Calculations on bismuth uranate (#164) with r2SCAN yield a calculated density of 9.99 g/cm³, a ΔE vs. competing phases of 22 meV atom⁻¹ and a cohesive energy Ec of 5.21 eV/atom. With r2SCAN, we obtain for HoIr2 (#227) a calculated density of 17.26 g/cm³, a ΔE vs. competing phases of -143 meV atom⁻¹ and a total DOS at the Fermi energy of 0.52 per eV per atom. With r2SCAN, we obtain for Cu2HfNb (#49) a calculated density of 10.56 g/cm³, a ΔE vs. competing phases of 47 meV atom⁻¹, a cohesive energy Ec of 5.23 eV/atom and a total DOS at the Fermi energy of 0.59 per eV per atom. Calculations on Cu3Ru3Ti4 (#11) with r2SCAN yield a calculated density of 8.31 g/cm³, a ΔE vs. competing phases of 12 meV atom⁻¹, a cohesive energy Ec of 5.46 eV/atom and a total DOS at the Fermi energy of 0.31 per eV per atom.